ordered InGaTe2.5S0.5 [Cm, monoclinic] was studied in r2SCAN+D3(BJ), where its D_calc equals 5.629 g cm⁻³, its average nearest-neighbour interatomic distance equals 2.605 Å, its lattice constant a equals 21.70 Å, its b-axis lattice constant equals 4.122 Å, its c lattice constant equals 6.882 Å and its lattice angle β of the conventional cell equals 95.26 deg.
Within r2SCAN meta-GGA, Sc2MoO6 [I-42m] is found to have a mh* (harmonic average over directions) of 1.924 m_e.
Bi2Sb2SSeTe4 [Cm] was studied in MACE-MPA-0+D3(BJ) (machine-learned potential), where its lowest Γ-point phonon frequency excluding acoustic modes (imaginary reported as negative) equals 41.71 cm⁻¹.
Within HSE12s, CaScSb [P4/nmm] is found to have a calculated Eg of 0.00 eV.